DFT results

According to r²SCAN+rVV10, Au2ZrOSe4 (space group P1) has a heat of formation of -1.00 eV per atom.